Calculated properties

* greenockite (cadmium sulfide), (10-10) face, 10.9 Å thin film: PBE+D3(BJ) (remark: doubtful: it includes the strain energy of another functional's geometry) surface energy 0.49 J m-2
* B2 cesium iodide(110) surface, 15.9 Å thin film: LDA ionization potential 5.12 eV; vs measured: CsI (Pm-3m): ionisation energy 6.4 eV (photoemission threshold)